Computed values

compound & case & method & remark & result \\
\hline
otherwise clean Si(001)-2×1 & band of the Si-H stretch of SiH bonded to three Si (2 modes per cell) at the reacting site before the step H* + H* → H2(g) (at the two atoms of one dimer (Si-H and Si-H)), 2.4 nm² cell & r2SCAN+rVV10 & - & lower end of the band's harmonic frequency range 2160 cm-1; position of the band's highest-lying mode in the harmonic approximation 2170 cm-1; harmonic vibrational frequency for an electric field normal to the surface 2169 cm-1; IR frequency in the harmonic approximation, with the E-field along the surface 2163 cm-1 \\
amorphous SiO2 with 4.1 OH per nm² & band of the skeletal bend at CH bonded to two C and Hf (mixed with the bend of CH bonded to two C and Hf; skeletal bend at Hf bonded to five C, N and two O; 2 modes per cell) at the reacting site after the step O-H* + O-Hf(C5H5)(NMe2)2* → (O)2Hf(C5H5)(NMe2)* + HNMe2 (earlier: HfCp(NMe2)3 binds at O-H and loses NMe2 as HNMe2), 1.5 nm² cell & r2SCAN+rVV10 & such values missed their lab check in r2SCAN+rVV10; one small patch, and a learned potential made the glass; the product may have lower forms & lower end of the band's harmonic frequency range 859 cm-1; position of the band's highest-lying mode in the harmonic approximation 864 cm-1 \\